[HSE] Al5 Cu4 Ru1 (space group Cm), neutral Cu-site vacancy (V(Cu)) (next to 6 Al, 3 Cu and 1 Ru), 30-atom supercell: mean density of states in a window of roughly ±0.4 eV centred on EF = 0.286 states/eV per atom
[r2SCAN+SOC] C8 Mn1 Mo11 N8 Ru4 (space group P3m1): mean density of states in a window of roughly ±0.4 eV centred on EF = 0.530 states/eV per atom
[DFT-LDA] C1 Hf3 N4 Zr2 (space group R3m), neutral Hf-site vacancy (V(Hf)) (site 3 of 3), 30-atom supercell: mean density of states in a window of roughly ±0.4 eV centred on EF = 0.219 states/eV per atom
[r²SCAN] Re1 S2 Se2 W1, two-dimensional structure: mean density of states in a window of roughly ±0.4 eV centred on EF = 0.399 states/eV per atom
[r2SCAN+SOC] SrAu2Al2 (space group P4/nmm): mean density of states in a window of roughly ±0.4 eV centred on EF = 0.443 states/eV per atom
[HISS] C2 Pt1 Ti3 (space group P63/mmc), N atom occupying a C lattice site (N(C)), sublattice concentration 1/16: mean density of states in a window of roughly ±0.4 eV centred on EF = 0.350 states/eV per atom
[GGA-PBEsol] C2 Hf1 N1 Zr2 (space group P3m1), neutral C-site vacancy (V(C)) (next to 3 Hf and 3 Zr), 24-atom supercell: mean density of states in a window of roughly ±0.4 eV centred on EF = 0.237 states/eV per atom
[GGA-PBEsol] Au1 Ga2 Se4 (space group P-42m), neutral Ga-site vacancy (V(Ga)), 28-atom supercell: mean density of states in a window of roughly ±0.4 eV centred on EF = 0.372 states/eV per atom
[HSE] Ca4 In2 O1 (space group I41/amd): mean density of states in a window of roughly ±0.4 eV centred on EF = 0.251 states/eV per atom
[GGA-PBEsol] Ba1 Bi1 O6 Pt1 (space group P312), S atom occupying an O lattice site (S(O)), sublattice concentration 1/18: mean density of states in a window of roughly ±0.4 eV centred on EF = 0.582 states/eV per atom
[HSE] In1 Ir1 O4 (space group P21/c), Cl atom occupying an O lattice site (Cl(O)) (next to 2 In and 1 Ir), sublattice concentration 1/16: mean density of states in a window of roughly ±0.4 eV centred on EF = 0.160 states/eV per atom
[r2SCAN+D3(BJ)] In7 Y1 (space group Fm-3m), neutral O interstitial (O(i)), 32-atom supercell: mean density of states in a window of roughly ±0.4 eV centred on EF = 0.457 states/eV per atom